M06-SX gives Be3Mg5S6Se2 (P3m1) a calculated E<sub>g</sub>^dir of 3.861 eV and a hole eff. mass (directional harmonic avg.) of 0.584 m_0.
hybrid DFT (HSE06) gives Ca<sub>2</sub>AuNi<sub>2</sub> intermetallic (#71) an electronic DOS in a window of about ±0.2 eV centered on the Fermi energy of 0.332 states/eV per atom.